formula	symmetry	case	functional	remark	result
amorphous Al₂O₃ film surface with an areal OH density of 7.2/nm²	-	isopropoxodimethylaluminium adsorbed on a full inhibitor layer of acetic acid (bound by AcOH + OH* → C2H3O2* + H2O; 5.4 per nm²), surface cell area 1.11 nm²	HSE06-D3(BJ)//r²SCAN+rVV10	not checked against measurements; one patch of a glass that a learned potential made; the reference layer relaxed to a lower form; the slab has a lower form	energy of molecular adsorption, with negative values meaning bound -1.45 eV
orthorhombic Ta₂NiSe₅	-	crystal structure from r²SCAN, cell edges a, b, c in order of increasing length	PBEsol + Boltzmann transport with a constant mean free path	not checked against measurements; without dispersion, so weakly bound layers or chains may lie too far apart	transverse orbital magnetoresistance ratio averaged over three axes for field times mean free path of 100 T nm 7.6 %; transverse orbital magnetoresistance ratio averaged over three axes for field times mean free path of 1000 T nm 120 %; orbital contribution to the longitudinal magnetoresistance at Bλ = 100 T nm, averaged over x, y and z 4.7 %; orbital contribution to the longitudinal magnetoresistance at Bλ = 1000 T nm, averaged over x, y and z 38 %
the second transition state in the aqueous oxidation of the Si-Si bond of Si(SiH3)2(OH)-SiH3 (a cluster model of silicon) by H2O2 with F⁻	-	3 further explicit waters, etchant at 1 mol/L, its parts already together, multistep oxidation; at this point: Si-O forms, Si-Si breaks, O-O breaks and H transfer	ωB97M-V/SMD//B3LYP-D4	-	Wiberg bond index of the Si–Si bond to the leaving group 0.76; partial charge on the central Si from IAO population analysis 0.46 e; q_IAO(leaving Si) 0.61 e; Wiberg bond index of the forming Si–O bond 0.14
amorphous In-Ga-Zn oxide (In:Ga:Zn = 1:3:6)	-	nearest metal to an H on metal at an O vacancy holding one H (charge -1; with two electrons trapped on metals)	HSE06 ΔSCF on r²SCAN geometries	not checked against measurements; a learned potential made the glass; without the cell's charged background, about 0.2 eV higher per unit of positive charge; some sites may ionize in a larger cell; some sites include a lasting rearrangement of the glass; most sites are probably less stable than at charge +1	avg. ΔBE(Zn 2p) (4 Zn sites, vs. mean Zn BE of the defect-free film) -0.12 eV; minimum Zn 2p core-level binding-energy shift over 4 Zn sites (relative to the Zn mean in the defect-free film) -0.36 eV; highest Zn 2p core-level shift among 4 Zn sites, relative to the mean Zn 2p binding energy of the defect-free film -0.02 eV
amorphous 3:1:1 indium-gallium-zinc oxide	-	O atom (bonded to 3 In; 3.00 Å from the defect) at an O vacancy holding one H (charge -1; as H on metal; the missing O was bonded to 2 In and 1 Zn; nearest metals In at 1.6 Å, In at 2.1 Å, In at 2.2 Å, Zn at 2.6 Å and Zn at 3.1 Å)	DFT-r2SCAN	such values missed their lab check; a learned potential made the glass; it may ionize in a larger cell; metals trap two of the electrons, and in HSE06 such forms are almost never as stable as charge +1	¹⁷O NMR quadrupolar coupling parameter C_Q -3.71 MHz; ηQ 0.53
reactant complex of the gas-phase reaction Ru(chd)(CO)2 + Si(OH)2(OSiH3)2 → RuH(OSi(OH)(OSiH3)2)(chd)(CO)2	-	singlet; second reactant: a molecular model of a geminal silanol; surface modeled: silica; chd: 1,3-cyclohexadiene	r²SCAN-D4//ωB97X-D3(BJ)	not checked against measurements	enthalpy relative to the separated reactants at 298 K -121.6 kJ/mol
decomposition of adsorbed W(CH₃)₂(CH) to adsorbed W(CH₃)₂ and adsorbed CH on the W(110) surface	-	-	r²SCAN+rVV10//rev-vdW-DF2	this method puts whole depositions too far uphill	energy of reaction with all species adsorbed separately -0.61 eV
4H-SiC	-	Ga_Si–Cᵢ pair, 4H polytype, charge state +1, point group Cs	PBEsol at r²SCAN's lattice	-	C–C bond length at the defect 1.263 Å
otherwise H-terminated Si(110)	-	reaction PH3(g) → PH2* + H* (dissociative adsorption) at two bonded surface atoms (bare Si and bare Si), 1.25 nm² supercell	HSE06-D3(BJ)//r²SCAN+rVV10	r2SCAN+rVV10 missed its lab check on barriers	activation barrier from the adsorbed state 0.67 eV; transition state energy with respect to the isolated reactants -0.57 eV; reverse barrier 1.93 eV
amorphous HfO2 with 6.7 OH per nm²	-	surface O atom (bonded to H and Hf, and to Hf of the adsorbate; 1.5 Å below the adsorbate-free surface's top heavy atom) beside the adsorbed product of the step O-H* + HfCl4 → O-HfCl3* + HCl, coverage 0.84 per nm²	PBEsol ΔSCF on r²SCAN+rVV10 geometries	its lab check passed, but had no case like this; one small patch, and a learned potential made the glass; the product may have lower forms	O 1s core-level binding energy (CLBE, from the surface's pre-adsorption vacuum level, aligned to one measured peak) 536.59 eV; O 1s binding energy shift relative to the substrate peak 2.08 eV
interfacial N in the Ir(111)/Ti-TiN(111) coincidence interface (Ti-terminated TiN)	-	area per solute 1.02 nm², supercell with 16:13 surface cells, rotation angle 13.9°, in-plane strains in TiN of 0.8% and 0.8%	DFT-r2SCAN	not checked against measurements; an idealized interface, with no sites tried inside the TiN; the conductor would break within itself first	free-surface segregation energy (interstitial, bulk Ir reference, solute on the TiN fracture face, negative = binding) -5.48 eV
electron-induced loss of a singly charged fluorine cation from gas-phase CF₃CHFCHF₂ leaving neutral CF₃CHFCHF and 2 free electrons	-	parent molecule: 1,1,1,2,3,3-hexafluoropropane	PBE0-D3(BJ)//ωB97X-D3(BJ)	-	0 K thermochemical limit for the reaction 22.25 eV
Al3Zr	I4/mmm	randomly placed Al atoms on Zr sites, D023 structure, 5.8 per 100 lattice sites, or 23% of the Zr sites	DFT-PBEsol	-	typical dNN(Zr–Zr) 3.96 Å; typical dNN(Zr→Al) 2.81 Å; typical dNN(Al–Al) 2.79 Å
amorphous 10:1:1 indium-gallium-zinc oxide	-	Zn atom (bonded to 4 O at 1.93 to 2.01 Å), quenched sample no. 4, free of defects	r²SCAN with semicore states	such values missed their lab check; a learned potential made the glass	nuclear quadrupole coupling constant C_Q of ⁶⁷Zn 26.6 MHz
H_i in a-In-Ga-Zn-O (In:Ga:Zn = 2:1:3)	-	EF = E_CBM, μ = ½E(H₂)	DFT-r2SCAN	a learned potential made the glass; not checked against measurements	site-to-site variation (standard deviation) of ΔHf for the defect with charge +1 0.19 eV; width (standard deviation) of the distribution of formation energies over sites for charge -1 (hydride centers only at -1) 0.32 eV
gas-phase ion-pair formation e⁻ + HN3 → N2H⁻ (as loosely held pieces) + N⁺ + e⁻	-	parent molecule: hydrazoic acid	CCSD(T)//ωB97X-D3(BJ)	not checked against measurements	0 K thermochemical limit for the reaction 17.60 eV